Simulation summary

Compound, System, Method, Remark, Result
m-ZrO2, "N–Ta complex (N_O–Ta_Zr), charge +1, spin 1/2, on the O site with 3 Zr at a mean 2.09 Å, about C1 symmetry, nucleus: Ta with 6 O at 1.93 to 2.20 Å and 1 N at 2.03 Å, part of the defect, 2.03 Å from the atom with the most spin", PBEsol on HSE06 geometries, transition-metal guests' couplings missed their lab check; this charge is never the stable one; the PAW potential made test molecules' isotropic parts too large; the isotropic part lacks core polarization, isotropic ¹⁸¹Ta hyperfine coupling a -66.6 MHz
Nb segregant at the N-terminated Mo(110)/WC-type TaN(0001) coincidence interface, "one solute atom per 1.05 nm², matched at 15:14 surface cells, rotated by 0.4°, TaN strained by 1.4% and -0.7%", RPBE, "not checked against measurements; an idealized interface, with no sites tried inside the TaN", segregation energy from a substitutional site in bulk Mo (negative if bound) (most stable site) -0.59 eV
a-In–Ga–Zn–O with cation ratio In:Ga:Zn = 1:3:6, "O atom (bonded to 4 Zn; 2.83 Å from the defect) at interstitial H (charge -1; as H on metal; nearest metals In at 1.8 Å, Zn at 1.9 Å, Zn at 2.5 Å, Zn at 3.0 Å and Zn at 3.0 Å)", r2SCAN meta-GGA, "not checked against measurements; a learned potential made the glass; usually not the lowest form at this charge; without the cell's charged background, about 0.2 eV higher per unit of positive charge; with the core hole its sign may differ", initial-state O 1s binding-energy shift (relative to its element's mean in the defect-free film) -0.34 eV; initial-state O 1s binding-energy shift (relative to the same atom without the defect) 0.03 eV
quartz-type GeO2, "vacancy–H complex (V_Ge–H_i), charge 0, C1 symmetry, local vibrational mode: the 2nd highest of 4, mostly of atoms other than the defect's H and O, in a phonon gap", r2SCAN meta-GGA, "its lab check passed, but had no case like this", isotope shift of the harmonic wavenumber (¹⁸O in place of ¹⁶O at an O 0.97 Å from the defect's H) -34.0 cm-1